Calculated properties

PtSbSe [P2_13] / HSE06 / N(E) within ~0.4 eV of E_F: 0.330 states/eV per atom
TaNbB4 [Cmmm] / r²SCAN / N(E) within ~0.4 eV of E_F: 0.304 states/eV per atom / relative energy E_rel (reference: P6/mmm ordering): -0.009 meV per atom
Sr2NiSi3 [P-62m], at the lattice parameters of Ba2NiSi3 / r²SCAN / N(E) within ~0.4 eV of E_F: 0.321 states/eV per atom
Lu2Cu2S5 [P4_2/m] / PBEsol / N(E) within ~0.4 eV of E_F: 0.301 states/eV per atom
Mg3TaO4 [Cmmm] / TASK / N(E) within ~0.4 eV of E_F: 0.281 states/eV per atom
AlBNAs [P3m1] / rVV10 / N(E) within ~0.4 eV of E_F: 0.183 states/eV per atom
NiAgB2Cl8 [P-3m1] / PBEsol (remark: doubtful: the average over energy may be far from the value at the Fermi level itself, and can even change the other way) / N(E) within ~0.4 eV of E_F: 0.247 states/eV per atom
In6IrTeSe [P-62c] / r²SCAN / N(E) within ~0.4 eV of E_F: 0.398 states/eV per atom